1. La6SiN4 [Cmcm]: r2SCAN average La Bader charge 1.52 e, average Si Bader charge -1.81 e, average N Bader charge -1.83 e
2. C9H17NO3 [P-1]: r2SCAN+rVV10 mean Bader basin volume V_Bader of C 7.5 Å3, mean Bader basin volume V_Bader of H 5.8 Å3, mean Bader basin volume V_Bader of O 15.8 Å3, mean Bader basin volume V_Bader of N 13.8 Å3